{"formula": "C22H24Cl2Cu2F2N4O12", "sg": "P-1", "xc": "r²SCAN+rVV10", "shortest O–Cl bond length [Å]": 1.45, "shortest N–Cu bond length [Å]": 1.87}
{"formula": "lanthanum indium chloride LaIn3Cl6", "sg": "P21/c", "xc": "r²SCAN+rVV10", "shortest La–Cl bond length [Å]": 2.77, "shortest In–Cl bond length [Å]": 2.93}
{"formula": "sodium chloride Na3Cl", "sg": "P4/mmm", "xc": "r²SCAN+rVV10", "shortest Na–Cl bond length [Å]": 2.97, "nearest-neighbour Na–Na distance [Å]": 3.33}
{"formula": "rubidium cerium plutonium sulfide Rb3Ce2PuS6", "sg": "C2/m", "xc": "r²SCAN+rVV10", "shortest Pu–S bond length [Å]": 2.83, "shortest Ce–S bond length [Å]": 2.87, "shortest Rb–S bond length [Å]": 3.33}
{"formula": "C6H8F5NS", "sg": "P-1", "xc": "r²SCAN+rVV10", "shortest H–N bond length [Å]": 1.04, "shortest C–H bond length [Å]": 1.08, "nearest-neighbour C–C distance [Å]": 1.37, "shortest S–F bond length [Å]": 1.58, "shortest H–F bond length [Å]": 1.61}
{"formula": "C13H17Cl2NO", "sg": "P21", "xc": "r²SCAN+rVV10", "shortest H–N bond length [Å]": 1.04, "shortest C–H bond length [Å]": 1.08, "shortest C–O bond length [Å]": 1.21, "nearest-neighbour C–C distance [Å]": 1.39, "shortest C–N bond length [Å]": 1.48, "shortest C–Cl bond length [Å]": 1.74}
{"formula": "Y3SnN", "sg": "Pm-3m", "xc": "DFT-r2SCAN", "shortest Y–N bond length [Å]": 2.40, "shortest Y–Sn bond length [Å]": 3.39}
{"formula": "Hg2NiPoO6", "sg": "R-3", "xc": "r²SCAN+U", "shortest Ni–O bond length [Å]": 2.07, "shortest Po–O bond length [Å]": 2.07, "shortest Hg–O bond length [Å]": 2.21}
{"formula": "beryllium manganese fluoride Be2MnF6", "sg": "C2/c", "xc": "r²SCAN+U", "shortest Be–F bond length [Å]": 1.52, "shortest Mn–F bond length [Å]": 2.03}
{"formula": "Ba2In2Ge", "sg": "C2/m", "xc": "DFT-r2SCAN", "shortest In–Ge bond length [Å]": 2.73, "shortest Ba–In bond length [Å]": 3.44, "shortest Ba–Ge bond length [Å]": 3.47}
{"formula": "AcNpN2F", "sg": "P4/nmm", "xc": "DFT-r2SCAN", "shortest Np–N bond length [Å]": 2.07, "shortest Ac–F bond length [Å]": 2.60}
{"formula": "scandium iron phosphide ScFeP", "sg": "P-62m", "xc": "DFT-r2SCAN", "shortest Fe–P bond length [Å]": 2.37, "shortest Sc–P bond length [Å]": 2.63}
{"formula": "Sc2Cu3Zn", "sg": "P63/mmc", "xc": "DFT-r2SCAN", "nearest-neighbour Cu–Cu distance [Å]": 2.50, "shortest Cu–Zn bond length [Å]": 2.52, "shortest Sc–Cu bond length [Å]": 2.87}
{"formula": "intermetallic Ir3Zn", "sg": "I4/mmm", "xc": "DFT-r2SCAN", "nearest-neighbour Ir–Ir distance [Å]": 2.70, "shortest Ir–Zn bond length [Å]": 2.70}
{"formula": "strontium yttrium fluoride Sr4Y3F17", "sg": "P1", "xc": "DFT-r2SCAN", "shortest Y–F bond length [Å]": 2.21, "shortest Sr–F bond length [Å]": 2.45, "nearest-neighbour F–F distance [Å]": 2.62}
{"formula": "intermetallic VRh6Pd", "sg": "P4/mmm", "xc": "DFT-r2SCAN", "nearest-neighbour Rh–Rh distance [Å]": 2.64, "shortest V–Rh bond length [Å]": 2.64, "shortest Rh–Pd bond length [Å]": 2.69}
{"formula": "sodium indium iodide NaIn4I5", "sg": "I4/m", "xc": "r²SCAN+rVV10", "shortest Na–I bond length [Å]": 3.17, "shortest In–I bond length [Å]": 3.33}
{"formula": "rubidium terbium dysprosium oxide Rb3Tb2DyO6", "sg": "C2/m", "xc": "DFT-r2SCAN", "shortest Dy–O bond length [Å]": 2.31, "shortest Tb–O bond length [Å]": 2.33, "shortest Rb–O bond length [Å]": 2.91}
{"formula": "intermetallic CaLa5", "sg": "P4/mmm", "xc": "DFT-r2SCAN", "nearest-neighbour La–La distance [Å]": 3.71, "nearest-neighbour Ca–Ca distance [Å]": 3.78}
{"formula": "Cu6SnGe", "sg": "P-6m2", "xc": "DFT-r2SCAN", "nearest-neighbour Cu–Cu distance [Å]": 2.53, "shortest Cu–Ge bond length [Å]": 2.64, "shortest Cu–Sn bond length [Å]": 2.68}
{"formula": "yttrium iridium silicide YIrSi", "sg": "P4/nmm", "xc": "DFT-r2SCAN", "shortest Ir–Si bond length [Å]": 2.45, "shortest Y–Si bond length [Å]": 3.00}
{"formula": "Cr2Pt9Ga", "sg": "P4/mmm", "xc": "DFT-r2SCAN", "shortest Cr–Pt bond length [Å]": 2.74, "nearest-neighbour Pt–Pt distance [Å]": 2.75, "shortest Pt–Ga bond length [Å]": 2.76}
{"formula": "cesium potassium sodium hydride Cs2KNaH4", "sg": "P2/m", "xc": "DFT-r2SCAN", "shortest Na–H bond length [Å]": 2.62, "shortest K–H bond length [Å]": 2.79, "shortest Cs–H bond length [Å]": 3.02}
{"formula": "indium selenide In7Se10", "sg": "R32", "xc": "r²SCAN+rVV10", "shortest In–Se bond length [Å]": 2.53}
{"formula": "iron vanadium germanide Fe2VGe", "sg": "Fm-3m", "xc": "DFT-r2SCAN", "shortest Fe–Ge bond length [Å]": 2.49, "shortest Fe–V bond length [Å]": 2.49}
{"formula": "calcium plutonium hafnium nitride Ca2PuHfN4", "sg": "P2/m", "xc": "DFT-r2SCAN", "shortest Hf–N bond length [Å]": 2.24, "shortest Pu–N bond length [Å]": 2.33, "shortest Ca–N bond length [Å]": 2.49}
{"formula": "lead tin bromide Pb5Sn3Br16", "sg": "Cm", "xc": "r²SCAN+rVV10", "shortest Sn–Br bond length [Å]": 2.96, "shortest Pb–Br bond length [Å]": 2.99}
{"formula": "barium cobalt palladium antimonide BaCoPdSb2", "sg": "P4/nmm", "xc": "DFT-r2SCAN", "shortest Co–Sb bond length [Å]": 2.68, "shortest Pd–Sb bond length [Å]": 2.71, "shortest Ba–Co bond length [Å]": 3.54}
{"formula": "La6PTe5", "sg": "C2/m", "xc": "r²SCAN+rVV10", "shortest La–P bond length [Å]": 2.95, "shortest La–Te bond length [Å]": 3.21}
{"formula": "Y6Bi2TeSe3", "sg": "C2/m", "xc": "r²SCAN+rVV10", "shortest Y–Se bond length [Å]": 2.88, "shortest Y–Bi bond length [Å]": 3.08, "shortest Y–Te bond length [Å]": 3.11}
{"formula": "intermetallic Mg2TiAu3", "sg": "P4/mmm", "xc": "DFT-r2SCAN", "shortest Ti–Au bond length [Å]": 2.82, "shortest Mg–Au bond length [Å]": 2.83}
{"formula": "intermetallic Ni3Pt4", "sg": "R3", "xc": "DFT-r2SCAN", "shortest Ni–Pt bond length [Å]": 2.61}